First-principles data

Formula; Symmetry; Case; Functional; Result
1T-PdTe2 (10-10) surface; -; 14.0 Å thick film; r2SCAN+rVV10; density of states N(E) averaged over approximately EF ± 0.2 eV 0.312 states/eV per atom
Al2 As3 In1 (100) surface; I-4m2; 6.1 Å thick film; PET-MAD-S 1.6 (machine-learned potential); surface energy 0.78 J m-2
W2C; Pbcn; (001) surface, 7.8 Å film; PBEsol; density of states N(E) averaged over approximately EF ± 0.2 eV 0.620 states/eV per atom
S1 Se1 W1; P3m1; ultrathin sheet, 2-layer stack; PET-MAD-S 1.6+D3(BJ) (machine-learned potential); cleaving energy 0.48 J m-2